According to DFT (r2SCAN), neutral O at an interstitial site (O<sub>i</sub>) in Li<sub>3</sub>NaS<sub>2</sub> in Fd-3m, #227 (24-atom cell, from the pure elements) has an E<sub>form</sub> of 0.6 eV.
At the rev-vdW-DF2 level, a neutral Te vacancy (site 3 of 4) in W3MoS4Te4 in P3m1 (36-atom cell, from the pure elements) shows an E<sub>form</sub> of 2.1 eV.
According to DFT-PBEsol, a neutral Ga-on-Al antisite (site 1 of 4) in InGa3Al4N8 in Pm (32-atom cell, from the pure elements) has an E<sub>form</sub> of 1.7 eV.
At the SCAN level, a neutral Ge antisite on the Te site (Ge<sub>Te</sub>) (next to 3 Sb and 3 Te) in GeSb<sub>2</sub>Te<sub>4</sub> in R-3m, #166 (28-atom cell, from the pure elements) (remark: doubtful: it includes the strain energy of another functional's geometry) shows an E<sub>form</sub> of 0.2 eV.
According to DFT-PBEsol, a neutral O interstitial in Zr2SiGeO8 in I-4 (24-atom cell, from the pure elements) has an E<sub>form</sub> of 2.1 eV.
According to PBE+D3(BJ), a neutral Au vacancy defect (Vac<sub>Au</sub>) (6-fold site) in Au<sub>5</sub>Sr in P6/mmm, #191 (36-atom cell, Au-rich) (remark: doubtful: it includes the strain energy of another functional's geometry) has an E<sub>form</sub> of 0.6 eV.
According to MACE-MPA-0 (machine-learned potential), a neutral Mg vacancy (6-fold site) in Mg3H2Cl4 in I4/mmm (36-atom cell, from the pure elements) has an E<sub>form</sub> of 3.4 eV.
At the DFT (LDA) level, a neutral Ge vacancy defect (Vac<sub>Ge</sub>) (next to 3 Ge and 1 Si) in Ge<sub>5</sub>Si in Cm, #8 (30-atom cell, Si-rich) shows an E<sub>form</sub> of 2.9 eV.
According to DFT-PBE, a neutral Al antisite on the In site (Al<sub>In</sub>) in AlInN<sub>2</sub> in R3m, #160 (28-atom cell, from the pure elements) has an E<sub>form</sub> of -3.3 eV.
At the LAK level, a neutral Sn vacancy in SnSi3Ge4 in P-43m (32-atom cell, from the pure elements) shows an E<sub>form</sub> of 3.0 eV.
At the DFT (LDA) level, a neutral Ti vacancy (site 1 of 2) in WTi3O8 in Cmmm (24-atom cell, from the pure elements) (remark: doubtful: it includes the strain energy of another functional's geometry) shows an E<sub>form</sub> of 5.0 eV.
According to SCAN, a neutral Se interstitial in BaCu2Se2 in I4/mmm (25-atom cell, from the pure elements) (remark: doubtful: it includes the strain energy of another functional's geometry) has an E<sub>form</sub> of 2.2 eV.
According to PBE+D3(BJ), a neutral Te vacancy defect (Vac<sub>Te</sub>) (site 2 of 4) in Sb<sub>2</sub>SeTe<sub>2</sub> in P1, #1 (30-atom cell, from the pure elements) has an E<sub>form</sub> of 1.6 eV.
At the PET-MAD-S 1.6 (machine-learned potential) level, a neutral Sb antisite on the Pd site (Sb<sub>Pd</sub>) (4-fold site) in LaPd<sub>2</sub>Sb<sub>2</sub> in P4/nmm, #129 (30-atom cell, from the pure elements) shows an E<sub>form</sub> of 2.3 eV.
According to DFT (r2SCAN), a neutral F vacancy defect (Vac<sub>F</sub>) in cubic AlF<sub>3</sub> (32-atom cell, F-rich) has an E<sub>form</sub> of 7.3 eV.
According to r2SCAN+D3(BJ), a neutral Al vacancy (next to 1 Al and 3 Se) in Al2SeS in P-6m2 (32-atom cell, from the pure elements) (remark: doubtful: it includes the strain energy of another functional's geometry) has an E<sub>form</sub> of 2.9 eV.
At the MACE-MPA-0 (machine-learned potential) level, a neutral Sr vacancy defect (Vac<sub>Sr</sub>) in HfO<sub>6</sub>SnSr<sub>2</sub> in I4/m, #87 (30-atom cell, from the pure elements) shows an E<sub>form</sub> of 8.1 eV.
At the DFT-PBE level, a neutral O vacancy defect (Vac<sub>O</sub>) (site 1 of 6) in HfO<sub>8</sub>Zr<sub>3</sub> in Pmm2, #25 (24-atom cell, from the pure elements) (remark: doubtful: it includes the strain energy of another functional's geometry) shows an E<sub>form</sub> of 5.8 eV.
At the PET-OMAD-S (machine-learned potential) level, a neutral Nb vacancy defect (Vac<sub>Nb</sub>) in NbTaTe<sub>8</sub> in P422, #89 (40-atom cell, from the pure elements) shows an E<sub>form</sub> of 2.1 eV.
At the PET-OMat-S (machine-learned potential) level, a neutral Ag-on-Na antisite in Na2AgBi3S6 in P-1 (24-atom cell, from the pure elements) shows an E<sub>form</sub> of 2.1 eV.
At the PET-OMat-S+D3(BJ) (machine-learned potential) level, a neutral Li self-interstitial (Li<sub>i</sub>) in Li<sub>7</sub>O<sub>6</sub>Sb in R3, #146 (28-atom cell, from the pure elements) shows an E<sub>form</sub> of -0.7 eV.
At the DFT (r2SCAN) level, a neutral Ge vacancy defect (Vac<sub>Ge</sub>) (site 11 of 11) in CGe<sub>11</sub> in P3m1, #156 (36-atom cell, C-rich) (remark: doubtful: it includes the strain energy of another functional's geometry) shows an E<sub>form</sub> of 3.1 eV.
According to PBE+D3(BJ), a neutral Bi vacancy (site 6 of 6) in Bi6Te5Se in P3m1 (36-atom cell, from the pure elements) has an E<sub>form</sub> of 1.6 eV.
According to revPBE+D3(BJ), a neutral O vacancy in HgO in P3221 (under -0.75% of biaxial strain in the (0001) plane, 24-atom cell, Hg-rich) (remark: doubtful: it includes the strain energy of another functional's geometry) has an E<sub>form</sub> of 0.5 eV.